Calculated properties

formula & space group & functional & remark & total energy with respect to the C2/m configuration with 56% unlike-atom pairs [meV per atom] \\
\hline
BiSbSeTe2 & Cm & revPBE & doubtful: it includes the strain energy of another functional's geometry & 1.888 \\